Calculated properties

At the optB86b-vdW level, ZrSSe on ZrSe2 with the Se plane at the interface (Se-Zr-S upward), AbC BcA stacking (atomic planes listed from the bottom, A/B/C for anions, layers strained to share one in-plane unit cell) (remark: not checked against measurements; sensitive to the choice of valence shells) shows an interlayer sliding energy measured from the AbC AbC registry of 36.78 meV per unit cell and a d_int (distance between the layers' facing atomic planes) of 3.167 Å.